crystal  case  theory  remark  isotropic ¹¹⁹Sn hyperfine coupling constant A_iso [MHz]  ¹¹⁹Sn dipolar hyperfine coupling T (A∥ = a_iso + 2T) [MHz]
rutile tin dioxide  Zn-Zn pair (Zn_Sn–Zn_Sn), charge -3, spin 1/2, about Cs symmetry, nucleus: Sn with 6 O at 2.00 to 2.10 Å, 2.1 Å from the atom with the most spin  hybrid DFT (HSE06)  the isotropic part lacks core polarization  226  8.79